Task: estimate the r²SCAN+rVV10 result for RbInGa2Br8 in P-3, trigonal.
Answer: principal EFG component V_zz at the Rb site 0.179 ×10²¹ V/m², EFG asymmetry parameter η at the Rb site 0.00, Rb quadrupolar coupling constant C_Q (absolute value) 0.577 MHz, highest Rb NQR frequency 0.288 MHz, principal EFG component V_zz at the In site -3.08 ×10²¹ V/m² and EFG asymmetry parameter η at the In site 0.00

Q: What does r2SCAN meta-GGA give for Ag2Sc2ZrS6 in P-31m, trigonal?
A: The principal EFG component V_zz at the Ag site is -0.45 ×10²¹ V/m², the EFG asymmetry parameter η at the Ag site is 0.00, the principal EFG component V_zz at the Sc site is -0.079 ×10²¹ V/m², the EFG asymmetry parameter η at the Sc site is 0.00, the Sc quadrupolar coupling constant C_Q (absolute value) is 0.420 MHz and the highest Sc NQR frequency is 0.090 MHz.